First-principles data

According to DFT (PBEsol), the (001) surface of CoNiAl2 in P21 (9.1 Å film) has a WF of 4.48 eV.

According to PBEsol+D3(BJ), a (0001)-oriented slab of tellurium (Te) (thickness ≈ 14 Å, Se substituted for the outermost Te) has a WF of 5.01 eV.

According to DFT-LDA, the (0 0 1) surface plane of orthorhombic Co$_{2}$NiSi$_{6}$ in Immm, orthorhombic (film thickness 11.2 Å) has a WF of 5.16 eV.

At the DFT-LDA level, the (0 0 1) surface plane of fcc lanthanum in Fm$\bar{3}$m, cubic (film thickness 10.3 Å) shows a WF of 2.95 eV. Experiment gives La (P63/mmc) a work function of 3.3 eV (value at 0 K).

According to revPBE, the (1 1 0) surface plane of CsCl-type SiRu in Pm$\bar{3}$m, cubic (film thickness 10.3 Å) has a WF of 4.81 eV.

According to DFT (PBE), a (11-20) film of Sb (about 9 Å thick) has a WF of 4.32 eV.

At the optB88-vdW level, the (001) surface of Fe2CoPd in Cmcm (6.1 Å film) shows a WF of 4.69 eV.

At the DFT (PBEsol) level, the (11$\bar{2}$0) surface plane of hexagonal HfSe in P$\bar{6}$m2, hexagonal (film thickness 3.5 Å) shows a WF of 4.24 eV.